Computed values

- rock-salt PbSe (Fm-3m): DFT (LDA) calculated E_gap 0.27 eV [measured: band gap 0.28 eV (cubic)]
- CdZn5S5Se (P3m1): r2SCAN-L calculated E_gap 1.50 eV